First-principles data

Task: estimate the r2SCAN result for Pb4Eu3BiO14 (space group R-3m).
Answer: europium 4f occupation number per atom 6.2, centroid of the occupied Eu 4f PDOS (E$_{VBM}$ = 0) -1.09 eV, bismuth 6s occupation number per atom 1.8, centroid of the occupied Bi 6s PDOS (E$_{VBM}$ = 0) -8.26 eV, bismuth 6p occupation number per atom 1.2 and centroid of the occupied Bi 6p PDOS (E$_{VBM}$ = 0) -3.62 eV

Q: What does r2SCAN give for Sn$_2$FeZr$_3$Hf$_3$ (space group P$\bar{6}$2m)?
A: The tin 5s occupation number per atom is 1.3, the tin 5s band centre (filled states only, Fermi level at zero) is -8.03 eV, the tin 5p occupation number per atom is 3.0 and the tin 5p band centre (filled states only, Fermi level at zero) is -2.97 eV.

Q: What does r2SCAN give for Ni$_9$TaTi$_2$ (space group P4/mmm)?
A: The titanium 3d occupation number per atom is 2.9, the titanium 3d band centre (filled states only, Fermi level at zero) is -3.47 eV, the tantalum 5d occupation number per atom is 4.1, the tantalum 5d band centre (filled states only, Fermi level at zero) is -4.27 eV, the nickel 3d occupation number per atom is 8.8 and the nickel 3d band centre (filled states only, Fermi level at zero) is -2.96 eV.

Task: estimate the r2SCAN result for FeCoPt2 (space group I4/mmm).
Answer: iron 3d occupation number per atom 6.5, iron 3d band centre (filled states only, Fermi level at zero) -3.63 eV, cobalt 3d occupation number per atom 7.7, cobalt 3d band centre (filled states only, Fermi level at zero) -2.49 eV, platinum 5d occupation number per atom 9.0 and platinum 5d band centre (filled states only, Fermi level at zero) -3.76 eV

Q: What does r2SCAN give for Cd$_2$Rb$_3$SbO$_6$ (space group C2/m)?
A: The antimony 5p occupation number per atom is 1.1, the centroid of the occupied Sb 5p PDOS (E$_{VBM}$ = 0) is -3.66 eV, the oxygen 2p occupation number per atom is 5.2 and the centroid of the occupied O 2p PDOS (E$_{VBM}$ = 0) is -1.79 eV.

Q: What does r2SCAN give for Al$_3$CuNi$_2$Sc$_3$ (space group P$\bar{6}$2m)?
A: The aluminum 3p occupation number per atom is 2.6 and the aluminum 3p band centre (filled states only, Fermi level at zero) is -2.70 eV.

Task: estimate the r2SCAN result for La6Mg23Sb (space group Fm-3m).
Answer: lanthanum 5d occupation number per atom 2.9, lanthanum 5d band centre (filled states only, Fermi level at zero) -1.31 eV, lanthanum 4f occupation number per atom 0.1, lanthanum 4f band centre (filled states only, Fermi level at zero) -0.97 eV, antimony 5s occupation number per atom 1.5 and antimony 5s band centre (filled states only, Fermi level at zero) -9.05 eV

Task: estimate the r2SCAN result for Ca$_5$Ge$_2$P$_6$ (space group Pbam).
Answer: germanium 4s occupation number per atom 1.3, centroid of the occupied Ge 4s PDOS (E$_{VBM}$ = 0) -9.87 eV, germanium 4p occupation number per atom 2.5, phosphorus 3p occupation number per atom 4.4 and centroid of the occupied P 3p PDOS (E$_{VBM}$ = 0) -2.29 eV

Task: estimate the r2SCAN result for NpPa$_2$K$_3$N$_6$ (space group C2/m).
Answer: neptunium 6d occupation number per atom 1.8, centroid of the occupied Np 6d PDOS (E$_{VBM}$ = 0) -3.02 eV, neptunium 5f occupation number per atom 3.7, centroid of the occupied Np 5f PDOS (E$_{VBM}$ = 0) -1.15 eV, nitrogen 2p occupation number per atom 3.9 and centroid of the occupied N 2p PDOS (E$_{VBM}$ = 0) -2.38 eV

Task: estimate the r2SCAN result for Ga$_2$Co$_2$La$_2$N (space group C2/m).
Answer: lanthanum 5d occupation number per atom 2.0, lanthanum 5d band centre (filled states only, Fermi level at zero) -2.46 eV, lanthanum 4f occupation number per atom 0.2, lanthanum 4f band centre (filled states only, Fermi level at zero) -1.86 eV, cobalt 3d occupation number per atom 7.7 and cobalt 3d band centre (filled states only, Fermi level at zero) -2.17 eV

Task: estimate the r2SCAN+U result for Bi2CuVO7 (space group P-1).
Answer: bismuth 6s occupation number per atom 1.8, centroid of the occupied Bi 6s PDOS (E$_{VBM}$ = 0) -8.06 eV, bismuth 6p occupation number per atom 1.2, centroid of the occupied Bi 6p PDOS (E$_{VBM}$ = 0) -3.84 eV, copper 3d occupation number per atom 9.1 and centroid of the occupied Cu 3d PDOS (E$_{VBM}$ = 0) -4.12 eV

Task: estimate the r2SCAN result for Sn$_3$Mg$_4$Ba$_2$Ge (space group P$\bar{4}$m2).
Answer: barium 5p occupation number per atom 6.0, barium 5p band centre (filled states only, Fermi level at zero) -13.78 eV, tin 5s occupation number per atom 1.7, tin 5s band centre (filled states only, Fermi level at zero) -7.13 eV, tin 5p occupation number per atom 4.1 and tin 5p band centre (filled states only, Fermi level at zero) -1.76 eV

Q: What does r2SCAN+U give for SnFe$_2$BiO$_6$ (space group P1)?
A: The tin 5s occupation number per atom is 0.7, the centroid of the occupied Sn 5s PDOS (E$_{VBM}$ = 0) is -7.63 eV, the tin 5p occupation number per atom is 0.9, the centroid of the occupied Sn 5p PDOS (E$_{VBM}$ = 0) is -5.21 eV, the oxygen 2p occupation number per atom is 5.1 and the centroid of the occupied O 2p PDOS (E$_{VBM}$ = 0) is -3.89 eV.

Q: What does r2SCAN give for Ag12GaAl3 (space group P4/mmm)?
A: The silver 4d occupation number per atom is 9.8, the silver 4d band centre (filled states only, Fermi level at zero) is -5.25 eV, the gallium 4s occupation number per atom is 1.5, the gallium 4s band centre (filled states only, Fermi level at zero) is -6.43 eV, the gallium 4p occupation number per atom is 2.6 and the gallium 4p band centre (filled states only, Fermi level at zero) is -3.35 eV.

Q: What does r2SCAN+rVV10 give for AlTe (space group P6$_3$/mmc)?
A: The aluminum 3p occupation number per atom is 1.9, the tellurium 5s occupation number per atom is 1.7, the centroid of the occupied Te 5s PDOS (E$_{VBM}$ = 0) is -11.54 eV, the tellurium 5p occupation number per atom is 4.3 and the centroid of the occupied Te 5p PDOS (E$_{VBM}$ = 0) is -3.05 eV.

Task: estimate the r2SCAN+rVV10 result for C$_6$H$_{12}$Cl$_2$MnN$_4$O$_2$ (space group P2$_1$/c).
Answer: manganese 3d occupation number per atom 5.2, centroid of the occupied Mn 3d PDOS (E$_{VBM}$ = 0) -2.05 eV, carbon 2p occupation number per atom 2.7, centroid of the occupied C 2p PDOS (E$_{VBM}$ = 0) -6.24 eV, oxygen 2p occupation number per atom 5.0 and centroid of the occupied O 2p PDOS (E$_{VBM}$ = 0) -6.13 eV

Q: What does r2SCAN+U give for PuPb$_2$RbBr$_8$ (space group P2/m)?
A: The rubidium 4p occupation number per atom is 6.0, the centroid of the occupied Rb 4p PDOS (E$_{VBM}$ = 0) is -9.63 eV, the lead 6s occupation number per atom is 2.0, the centroid of the occupied Pb 6s PDOS (E$_{VBM}$ = 0) is -6.91 eV, the lead 6p occupation number per atom is 1.3 and the plutonium 6d occupation number per atom is 1.8.

Q: What does r2SCAN give for Ga$_6$Rh$_5$Ru (space group Immm)?
A: The ruthenium 4d occupation number per atom is 7.6, the ruthenium 4d band centre (filled states only, Fermi level at zero) is -2.59 eV, the rhodium 4d occupation number per atom is 8.4, the rhodium 4d band centre (filled states only, Fermi level at zero) is -3.12 eV, the gallium 4s occupation number per atom is 1.0 and the gallium 4s band centre (filled states only, Fermi level at zero) is -8.16 eV.

Q: What does r2SCAN give for OsRuTiGe (space group F$\bar{4}$3m)?
A: The titanium 3d occupation number per atom is 2.8, the centroid of the occupied Ti 3d PDOS (E$_{VBM}$ = 0) is -3.44 eV, the ruthenium 4d occupation number per atom is 7.5, the centroid of the occupied Ru 4d PDOS (E$_{VBM}$ = 0) is -3.41 eV, the osmium 5d occupation number per atom is 7.2 and the centroid of the occupied Os 5d PDOS (E$_{VBM}$ = 0) is -3.55 eV.

Q: What does r2SCAN+U give for Sn$_2$MnF$_6$ (space group C2/c)?
A: The manganese 3d occupation number per atom is 5.1, the centroid of the occupied Mn 3d PDOS (E$_{VBM}$ = 0) is -1.95 eV, the tin 5s occupation number per atom is 1.7, the centroid of the occupied Sn 5s PDOS (E$_{VBM}$ = 0) is -3.34 eV, the tin 5p occupation number per atom is 0.9 and the centroid of the occupied Sn 5p PDOS (E$_{VBM}$ = 0) is -3.31 eV.

Task: estimate the r2SCAN result for Co$_4$MgSc (space group F$\bar{4}$3m).
Answer: scandium 3d occupation number per atom 2.1, scandium 3d band centre (filled states only, Fermi level at zero) -2.26 eV, cobalt 3d occupation number per atom 7.8 and cobalt 3d band centre (filled states only, Fermi level at zero) -2.70 eV

Q: What does r2SCAN+rVV10 give for Rb$_2$CsGe$_2$I$_7$ (space group C2/m)?
A: The cesium 5p occupation number per atom is 6.0, the centroid of the occupied Cs 5p PDOS (E$_{VBM}$ = 0) is -8.45 eV, the rubidium 4p occupation number per atom is 6.0, the centroid of the occupied Rb 4p PDOS (E$_{VBM}$ = 0) is -11.23 eV, the germanium 4s occupation number per atom is 1.9 and the centroid of the occupied Ge 4s PDOS (E$_{VBM}$ = 0) is -7.17 eV.

Q: What does r2SCAN give for Rh$_4$AsP (space group P4/mmm)?
A: The phosphorus 3p occupation number per atom is 3.3 and the phosphorus 3p band centre (filled states only, Fermi level at zero) is -5.67 eV.

Q: What does r2SCAN give for InPd$_3$Ca$_2$ (space group R$\bar{3}$m)?
A: The palladium 4d occupation number per atom is 9.5, the palladium 4d band centre (filled states only, Fermi level at zero) is -2.93 eV, the indium 5s occupation number per atom is 1.3, the indium 5s band centre (filled states only, Fermi level at zero) is -6.17 eV, the indium 5p occupation number per atom is 2.7 and the indium 5p band centre (filled states only, Fermi level at zero) is -2.59 eV.

Task: estimate the r2SCAN+rVV10 result for CdBiCsI$_6$ (space group P312).
Answer: cesium 5p occupation number per atom 6.0, centroid of the occupied Cs 5p PDOS (E$_{VBM}$ = 0) -7.19 eV, bismuth 6s occupation number per atom 2.0, centroid of the occupied Bi 6s PDOS (E$_{VBM}$ = 0) -9.83 eV, bismuth 6p occupation number per atom 2.3 and cadmium 4d occupation number per atom 10

Task: estimate the r2SCAN result for RhYP (space group P2$_1$3).
Answer: yttrium 4d occupation number per atom 2.1, yttrium 4d band centre (filled states only, Fermi level at zero) -2.56 eV, rhodium 4d occupation number per atom 8.4, rhodium 4d band centre (filled states only, Fermi level at zero) -2.99 eV, phosphorus 3p occupation number per atom 3.6 and phosphorus 3p band centre (filled states only, Fermi level at zero) -4.36 eV

Q: What does r2SCAN give for AgCo$_2$La$_2$ (space group Cmmm)?
A: The silver 4d occupation number per atom is 9.8 and the silver 4d band centre (filled states only, Fermi level at zero) is -4.90 eV.

Task: estimate the r2SCAN result for GaAuCu$_4$ (space group Pmmn).
Answer: gallium 4p occupation number per atom 2.8 and gallium 4p band centre (filled states only, Fermi level at zero) -4.25 eV

Q: What does r2SCAN+rVV10 give for In$_3$PbNa$_3$Br$_8$ (space group R$\bar{3}$m)?
A: The lead 6s occupation number per atom is 2.0, the centroid of the occupied Pb 6s PDOS (E$_{VBM}$ = 0) is -6.99 eV, the lead 6p occupation number per atom is 1.4, the indium 5s occupation number per atom is 1.9, the centroid of the occupied In 5s PDOS (E$_{VBM}$ = 0) is -2.39 eV and the indium 5p occupation number per atom is 0.8.

Q: What does r2SCAN give for Sn$_2$Al$_3$AuY$_3$ (space group P$\bar{6}$2m)?
A: The yttrium 4d occupation number per atom is 2.2, the yttrium 4d band centre (filled states only, Fermi level at zero) is -2.52 eV, the gold 5d occupation number per atom is 9.5, the gold 5d band centre (filled states only, Fermi level at zero) is -6.05 eV, the aluminum 3p occupation number per atom is 2.3 and the aluminum 3p band centre (filled states only, Fermi level at zero) is -3.66 eV.

Task: estimate the r2SCAN result for AgMg$_2$BaSi (space group I4mm).
Answer: barium 5p occupation number per atom 6.0, barium 5p band centre (filled states only, Fermi level at zero) -13.68 eV, silver 4d occupation number per atom 9.9, silver 4d band centre (filled states only, Fermi level at zero) -5.08 eV, silicon 3p occupation number per atom 4.2 and silicon 3p band centre (filled states only, Fermi level at zero) -1.82 eV

Q: What does r2SCAN give for Cu$_3$Mo$_4$Sc$_2$C$_3$ (space group C2/c)?
A: The carbon 2p occupation number per atom is 3.1 and the carbon 2p band centre (filled states only, Fermi level at zero) is -4.79 eV.